DFT results

[rev-vdW-DF2] SiH2OC(CH3)(CHC(CH3)(O)) adsorbed on Co/Si-terminated CoSi2(110): maximum C-C bond length within the adsorbate = 1.51 Å, maximum C–O bond distance in the adsorbate = 1.50 Å, O-Si bond length of the adsorbed species = 1.74 Å, maximum Si–H bond distance in the adsorbate = 1.70 Å
[r2SCAN+rVV10] bulk AlF3 (R-3c), etch reaction AlF3(s) + 2 PMe3(g) → AlF3(PMe3)2(g): ΔE_overall per atom removed = 1.10 eV
[HSE06-D3(BJ)//r2SCAN+rVV10] β-Si₃N₄(0001) with surface group densities of 6.0 nm⁻² for NH₂ and 6.0 nm⁻² for NH, etch step (*N)2(*NH)SiBr + HF(g) → (*N)2(*NH)SiF + HBr(g) (HF replacing Br), simulation cell of 1.50 nm²: slab LUMO energy vs. vacuum after reaction, with any gas-phase product removed = -0.74 eV
[DFT-PBEsol] Ga-doped m-Hf₀.₅Zr₀.₅O₂ (P21/c), 12.5 cat% Ga, with 3.12% compensating O vacancies, epitaxially strained to the (001) plane of the polar phase at +2% biaxial strain, in its own lowest-energy orientation, single Hf₁₄Zr₁₄Ga₄O₆₂ SQS (remark: not checked against measurements): shortest lattice parameter of the pseudocubic cell = 5.096 Å, intermediate pseudocubic lattice parameter = 5.114 Å, long-axis lattice parameter of the pseudocubic cell = 5.349 Å
[ωB97M-V/SMD//B3LYP-D4] the aqueous cleavage of the Si-O bond of Si(NH2)(OH)2-OSiH3 (a cluster model of silicon oxynitride) by acid hydrolysis with H3O⁺, 3 further explicit waters, etchant at 1 mol/L, an alternative to the lowest path found, associative path (remark: this method missed its lab check): activation free energy at 25 °C (largest rise from the reactants or any earlier minimum) = 36.0 kJ/mol
[transition-state theory on optB88-vdW//r2SCAN+rVV10] bare Mo(110), Mo(CO)6 adsorbed on a full inhibitor layer of butylphosphonic acid (bound by BuPO3H2 → PC4H10O3* + ½ H2; 5.9 per nm²), 1.54 nm² cell (remark: not checked against measurements; its electronic state is in doubt; with estimated vibrations): log10 k_des (k_des in s⁻¹) for desorption of the intact molecule at 150 °C = 12.2
[optB88-vdW//rev-vdW-DF2] SiH2Cl adsorbed on Ni/Si-terminated NiSi(010) (axes b < a < c) (remark: the same calculation in rev-vdW-DF2 missed its lab check; some starts fell apart, so it may be short-lived): formation energy E_f with respect to gaseous SiH₄, HCl and H₂ = -1.75 eV
[harmonic transition-state theory on RPBE//rev-vdW-DF2] dissociation of adsorbed CH₂CHCH₂ into adsorbed CH₂CHCH and H on Rh(111): log10 of the forward rate constant in s⁻¹ at 200 °C = 6.7, log10 of the forward rate constant in s⁻¹ at 300 °C = 7.7, log10 of the forward rate constant in s⁻¹ at 400 °C = 8.4, log₁₀(k_−1/s⁻¹), reverse step, per site with θ = 1 for each reacting adsorbate, T = 300 °C = 8.6
[r2SCAN+rVV10] Ca and Hf co-doped wurtzite GaN (16.7% and 16.7% of cation sites, respectively), (0001) film, ε_xx = ε_yy = 0%, single SQS cell (Ga₃₂Ca₈Hf₈N₄₈) (remark: not checked against measurements): static relative permittivity ε_r normal to c at constant strain = 11.01, κ_33 (static, fixed strain) = 13.45
[transition-state theory on rev-vdW-DF2//r2SCAN+rVV10] pristine Ru(0001), reaction Ru(chd)(CO)3 → Ru(chd)(CO)2* + CO* (Ru(chd)(CO)3 = tricarbonyl(1,3-cyclohexadiene)ruthenium) at a full inhibitor layer of acetic acid (bound by AcOH → C2H3O2* + ½ H2; 7.6 per nm²), 1.57 nm² supercell, gas pressure 10 Pa (remark: not checked against measurements; a surface atom is drawn up, over an unknown barrier; from a constrained structure, not a true saddle; the inhibitors move aside, over an unknown barrier; the top may be a constrained point on the way into the layer; with estimated vibrations): log10 of the rate constant from the adsorbed state in s⁻¹ at 250 °C = -28.6
[hybrid DFT (HSE06)] wurtzite GaN with Be on 16.7% of the cation sites and Ti on 16.7% of the cation sites, stress-free, one quasi-random Ga32Be8Ti8N48 cell (remark: not checked against measurements): static relative permittivity ε_r normal to c at constant strain = 11.33, κ_33 (static, fixed strain) = 13.56
[DFT-PBEsol] Er-doped polar orthorhombic ZrO₂ (Pca2₁) with Er on 6.25% of cation sites and charge-compensating vacancies on 1.56% of O sites, unstressed, disorder represented by a single Zr₃₀Er₂O₆₃ quasirandom cell (remark: not checked against measurements): average high-frequency dielectric constant ε_∞ = 5.42
[transition-state theory on optB88-vdW//r2SCAN+rVV10] SiOCH, modeled as methylated amorphous SiO₂ with 2.8 Si-CH₃ and 1.4 OH per nm², ethanethiol adsorbed, 1.45 nm² supercell, gas pressure 10 Pa (remark: not checked against measurements; one patch of a glass that a learned potential made; the slab may have a lower form): log10 of the equilibrium fractional coverage of the molecular (non-dissociated) precursor state at 250 °C, ignoring its reactions = -5.2
[RPBE//r2SCAN+rVV10] GaN(10-10), starting from the clean surface, with 1.0 N per nm² each exchanged for 3 Cl, reaction N(surface) + 3/2 Cl2(g) → 3 Cl(surface) + 1/2 N2(g), surface area of 0.99 nm² per cell (remark: not checked against measurements): mean reaction energy between zero coverage and this coverage = -5.39 eV
[LAK] Li₂Ni₁₂P₇ (P-6), r2SCAN-optimized geometry: Sharvin conductance per unit area through the (0001) plane = 0.540 ×10¹⁵ S/m², Sharvin conductance per unit area through the (10-10) plane = 0.332 ×10¹⁵ S/m², Sharvin conductance per unit area through the (11-20) plane = 0.332 ×10¹⁵ S/m², Sharvin conductance per unit area through the (10-11) plane = 0.505 ×10¹⁵ S/m²
[hybrid DFT (HSE06)] free-standing h-BN monolayer with an Cu adatom: stable charge state at midgap Fermi level = 0.00 e, upper end of the range of stable charges = 1 e, lowest thermodynamically stable charge state = -1 e
[r2SCAN+rVV10] bilayer of WSSe (Se-W-S from the bottom) on WSe2 with its upper layer shifted 1/6 of the cell's long diagonal from AbA AbA stacking, sites lettered from the bottom, anions in capitals, strained to a common lattice, AbA BcB is at 1/3 (remark: not checked against measurements): total energy referenced to the AbA BcB-stacked structure = 40.66 meV per unit cell, vertical distance between the nearest atomic planes of adjacent layers = 3.636 Å, potential step ΔV (upper minus lower vacuum) = -706.2 mV
[PBEsol ΔSCF on r2SCAN+rVV10 geometries] bare Ta(110) surface, Al atom (bonded to 4 Ta of the surface) of reacted AlCl3 (split into Al (on Ta) and 3 × Cl (on Ta)), coverage 0.81 × 10¹⁴ cm⁻² (remark: not checked against measurements; other products may be lower): aluminum 2p3/2 core-electron binding energy shift (ΔCEBE) from Al bonded to 3 Cl in gaseous AlCl₃, after addition of the work function of the surface without adsorbate = -5.60 eV
[hybrid DFT (HSE06)] an adatom of Li on free-standing monolayer 2H-WS2 (remark: such sites, shapes and spins missed their lab check): spin magnetic moment per supercell, charge state +1 = 0.0 μ_B, nearest-neighbour Li–S distance in charge state +1 = 2.41 Å, vertical height of Li above the outermost atomic layer of the monolayer, charge state +1 = 1.54 Å, Bader charge of the Li atom in charge state +1 = 0.91 e
[r2SCAN+rVV10] otherwise H-terminated Si(001)-(2×1), reaction SnCl4(g) → SnCl3* + Cl* (dissociative adsorption) at neighbouring atoms of two dimers in one row (bare Ge and bare Ge), A = 2.36 nm² per surface cell (remark: this method missed its lab check on barriers; no saddle was found): activation energy from the start of the reaction path = 0.00 eV
[r2SCAN+rVV10 with HSE06 band edges] AlSb (F-43m), interstitial Ta, in the growth that favours it most, with chemical potentials relative to the elements of -0.37 eV for Ta (remark: a lower state may be missing; the defect may not keep this charge in a larger cell; not checked against measurements): E_form at the VBM (q = -2) = 7.61 eV
[ωB97M-V/SMD//B3LYP-D4] first transition state in the aqueous cleavage of the Si-C bond of SiF3-CH3 (a cluster model of a low-k organosilicate) by acid hydrolysis with H3O⁺, 2 further explicit waters, etchant at 1 mol/L, associative path; at this point: Si-O forms: Wiberg bond index (WBI) for the Si-C bond to the departing group = 0.85, IAO partial charge of the central Si = 1.96 e, IAO partial charge of the leaving carbon atom = -0.94 e, Wiberg bond order (WBO) of the forming silicon–oxygen bond = 0.23
[HSE06 on r2SCAN geometries] a-In–Ga–Zn–O with cation ratio In:Ga:Zn = 1:2:1, O atom (of those within 4 Å) whose 1s level changes most at an O vacancy (charge +2) (remark: such values missed their lab check; a learned potential made the glass; some sites include a lasting rearrangement of the glass): mean abs(C_Q) of ¹⁷O over 16 sites = 4.23 MHz, ¹⁷O C_Q magnitude (min of 16 sites) = 1.79 MHz, greatest magnitude of C_Q = e²qQ/h for ¹⁷O among 16 sites = 6.08 MHz, ¹⁷O NQCC (C_Q) magnitude scatter (1σ, N = 16 sites) = 1.41 MHz
[PBEsol on r2SCAN+rVV10 geometries] rutile TiO2 with 1 Zn for Ti and 2 interstitial H in 8 formula units, lowest arrangement found, stress-free, space group Cm, the ideal rutile cell's axes a ≤ b (remark: not checked against measurements): ⟨Z*_aa⟩ of Ti = 5.46 e, mean Born effective charge Z*_bb of Ti = 5.65 e, average Born effective charge of Ti along the c axis = 6.85 e, ⟨Z*_aa⟩ of Zn = 2.70 e, mean Born effective charge Z*_bb of Zn = 2.57 e, average Born effective charge of Zn along the c axis = 2.81 e